Simulation summary

Within LDA on r2SCAN+rVV10 geometries, a shorted capacitor of polar (Pca21) HfO2 (111) between Ru(0001) electrodes (6 cation planes thick, hcp Ru strained to fit the film, abrupt single-domain model, polarization counted from cubic fluorite, with 1/2 F added for each outermost cation at its top interface, polarized toward the top interface) (remark: not checked against measurements; includes any change in the interface's reconstruction) is found to have an energy change from the stoichiometric interface (relative to F2 at 0 K, uncorrected) of -3.71 eV per F added.
a shorted capacitor of polar (Pca21) ZrO2 (001) between Mo(110) electrodes (8 cation planes thick, bcc Mo strained to fit the film, abrupt single-domain model, polarization counted from cubic fluorite, with 1/2 F added for each outermost cation at its top interface, polarized away from the top interface) was studied in PBEsol with a finer k-mesh on r2SCAN+rVV10 geometries (remark: not checked against measurements; includes any change in the interface's reconstruction), where its energy change from the stoichiometric interface (relative to F2 at 0 K, uncorrected) equals -3.75 eV per F added.
Within r2SCAN+rVV10, a shorted capacitor of wurtzite Al0.67Sc0.33N (0001) between Ti-ended TiN(111) electrodes (8 cation planes thick, ordered alloy with zigzag chains of the rarer cation, rock-salt TiN strained to fit the film, single domain, with 1/3 F added for each outermost cation at its top interface, polarized away from the top interface) (remark: not checked against measurements; the electrode is strained by up to 5.6%; an interface reacted; includes any change in the interface's reconstruction) is found to have an energy change from the stoichiometric interface (relative to F2 at 0 K, uncorrected) of -3.75 eV per F added.